B2GP-PLYP-D3(BJ)//ωB97X-D3(BJ) gives the gas-phase dissociative ionization e⁻ + CpH → C5H5⁺ (SMILES [C]1=CCC=C1) + H + 2 e⁻ (parent molecule: cyclopentadiene) (remark: this method's mean absolute error is over its lab check's limit) a thermochemical threshold energy at 0 K of 12.98 eV.